DFT results

Calculations on C20H14N2 in P-1, No. 2 (2 GPa) with HSE06+D3 yield a calculated band gap of 2.72 eV.
Calculations on O5 Ti4 in I4/m, No. 87 with HSE06 hybrid DFT yield a calculated band gap of 0.00 eV.
With rVV10, we obtain for Sb1 Se2 in C2/m, No. 12 ((001) plane strained biaxially by +1%) a calculated band gap of 0.49 eV.
With rev-vdW-DF2, we obtain for Mo2 S3 Se5 Sn2 in P3m1, No. 156 a calculated band gap of 0.00 eV.
Calculations on Co4 Cu1 Fe1 Pt6 in Pmm2, No. 25 with HSE06 hybrid DFT (remark: doubtful: the cell isn't fully relaxed) yield a calculated band gap of 0.00 eV.
Calculations on Al4 Co2 Ni1 Ru1 in P4/mmm, No. 123 ((100) plane strained biaxially by -1.2%) with HSE06 hybrid DFT yield a calculated band gap of 0.00 eV.
Calculations on Al4 Hf1 Ir5 in P4/mmm, No. 123 (ε_[001] = +2.25%, uniaxial) with HSE06 hybrid DFT yield a calculated band gap of 0.00 eV.
With HSE06+D3, we obtain for H1 I2 Sc1 in R3m, No. 160 a calculated band gap of 2.92 eV.